the reaction N2H4* → NH2NH* + H* on Ru(10-15) precovered with 5.9 C2H5 per nm², 1.35 nm² cell; harmonic transition-state theory on r2SCAN+rVV10//rev-vdW-DF2 (remark: the same calculation in rev-vdW-DF2 missed its lab check on clean surfaces' barriers; the layer rearranges into a lower form than its reference; the layer rearranges into a higher form than its reference, and a lower one may exist; the layer has a lower arrangement that the search missed; the barrier may be too high, as the path starts above the reactants' lowest state; the search may have missed a lower arrangement of the layer); lg(k_rev/s⁻¹) at 300 °C, site-normalised, unit coverages 0.1
hfac ligand loss from Rh(hfac)(CO)2* to give Rh(CO)2* and hfac* on Rh(111), hfac: hexafluoroacetylacetonate; harmonic transition-state theory on rev-vdW-DF2 (remark: this method missed its lab check on barriers; a ligand is bound by another atom than usual); lg(k_rev/s⁻¹) at 300 °C, site-normalised, unit coverages 6.7
H loss from adsorbed Si3H8 to give SiH3SiHSiH3* and H* on the Ni/Si termination of NiSi(111) after preadsorption of 2.6 PF3/nm², 1.16 nm² cell; harmonic transition-state theory on r2SCAN+rVV10//rev-vdW-DF2 (remark: the same calculation in rev-vdW-DF2 missed its lab check on clean surfaces' barriers); lg(k_rev/s⁻¹) at 300 °C, site-normalised, unit coverages -0.6
dissociation of adsorbed N2O into adsorbed NO and N on CO-precovered Mo(110) (10.7 CO per nm²), 1.12 nm² cell; harmonic transition-state theory on RPBE//rev-vdW-DF2 (remark: the barrier may be too high, as the path starts above the reactants' lowest state); lg(k_rev/s⁻¹) at 300 °C, site-normalised, unit coverages 0.2